GaP(110) surface, film 3.9 angstroms in thickness by HSE06@PBE => computed band gap 2.55 eV [measured: bulk GaP (F-43m): band gap = 2.26 eV (approximate)]
Bi2Se3 (Pnma) by r2SCAN => computed band gap 1.40 eV [measured: Bi2Se3 (tetradymite type, R-3m): band gap = 0.28 eV]
CdTe(110) surface, film 9.1 angstroms in thickness by HSE06@PBE => computed band gap 2.22 eV [measured: bulk CdTe (zinc blende, F-43m): band gap = 1.5 eV]
GaAuMg₂Li₄ (R3m) by RPBE+D3 => computed band gap 0.00 eV
MgGeO₂ (Pnma) by PBE0@PBE => computed band gap 2.56 eV
LiNbO3-type TaLiO₃ by WC => computed band gap 3.75 eV [measured: band gap = 4.7 eV]
Nb₂CN(112̄0) surface (P6̄m2), film 8.9 angstroms in thickness by optB88-vdW => computed band gap 0.00 eV
CuAg(110) surface (P4/nmm), film 7.9 angstroms in thickness by r2SCAN => computed band gap 0.00 eV